Computed values

Formula	Symmetry	Case	Theory	Remark	ΔEf [eV/atom]	experiment
monoclinic Cr-Rh-Co-Ni compound Cr2Rh2CoNi	#6	-	PBEsol	-	-0.05	-
Co3Ni2GeSi4	Amm2	-	BLYP	doubtful: it includes the strain energy of another functional's geometry	0.09	-
SrNiF4	Cmcm	-	r²SCAN	-	-3.20	-
tetragonal Rh-Co compound Rh2Co3	#139	-	vdW-DF-cx	doubtful: it includes the strain energy of another functional's geometry	0.07	-
tetragonal Cs2Sr2AsSb	#99	-	HSE06	doubtful: it includes the strain energy of another functional's geometry	-0.90	-
tetragonal francium platinum hydride (Fr2PtH4)	#139	-	r2SCAN+rVV10	-	-0.44	-
rhombohedral C6H18B3Cl6N3Pb3	#161	-	TM	doubtful: it includes the strain energy of another functional's geometry	-0.39	-
monoclinic potassium zirconium oxide (KZr3O6)	#8	-	SCAN	doubtful: it includes the strain energy of another functional's geometry	-3.28	-
orthorhombic palladium tin antimonide (Pd12Sn3Sb)	#42	-	SOGGA	doubtful: it includes the strain energy of another functional's geometry	-0.53	-
monoclinic Ga5Al3N5As3	#6	-	PBEsol	-	-0.06	-
tetragonal Ti-Ni-In compound TiNi4In3	#139	-	PBEsol	-	-0.27	-
trigonal cobalt nickel lead germanide (CoNi3PbGe)	#156	-	PBEsol	-	0.03	-
orthorhombic sodium aluminum germanide (Na4Al3Ge)	#25	-	r²SCAN	-	0.08	-
tetragonal CsAu2PO4	#121	-	SevenNet-0 (machine-learned potential)	-	-1.17	-
trigonal Co-Ni-Ir compound Co8NiIr	#156	-	SevenNet-0 (machine-learned potential)	-	0.04	-
BaHfS4	C2/c	-	SevenNet-l3i5 (machine-learned potential)	-	-1.41	-
trigonal Nb2WSi3C6	#156	-	PBEsol	-	0.07	-
trigonal W2Pb2S5Se3	#156	-	rev-vdW-DF2	-	-0.15	-
monoclinic C10H10Cl4N2Pt	#12	-	optB88-vdW	doubtful: it includes the strain energy of another functional's geometry	-0.23	-
orthorhombic KAlSeTe	#17	-	PBEsol	-	-0.89	-
hexagonal Mn-Ta compound Mn5Ta	#189	-	PBEsol	-	0.13	-
hexagonal thallium copper selenide (TlCuSe)	#194	-	PET-MAD-S 1.6 (machine-learned potential)	-	-0.32	TlCuSe (P4/nmm): formation enthalpy = -80.5 kJ/mol (298 K, EMF)
tetragonal Zr-Au-Cu compound Zr4AuCu	#97	-	HSE06	doubtful: it includes the strain energy of another functional's geometry	-0.20	-
CuSeF	C2/m	-	SevenNet-0 (machine-learned potential)	doubtful: it includes the strain energy of another functional's geometry	-0.60	-
orthorhombic scandium aluminum nitride (ScAl3N4)	#38	C2 order	RPA@r2SCAN	-	-1.52	-
Ti6RuPd	Pm-3	-	HSE06	-	-0.31	-
FeMnPtAu5	Pmm2	-	PBEsol	-	0.05	-
monoclinic AgAlGeO4	#5	-	r²SCAN	-	-1.98	-
BaTaP2	R-3m	-	SCAN+rVV10	-	-0.86	-
NbW3S4Te4	Pm	-	SOGGA	doubtful: it includes the strain energy of another functional's geometry	-0.54	-
monoclinic zirconium vanadium nitride (Zr3VN)	#12	-	mBEEF	doubtful: it includes the strain energy of another functional's geometry	-0.64	-
ZrRh4Au4	I4/mmm	-	LDA	doubtful: it includes the strain energy of another functional's geometry	-0.18	-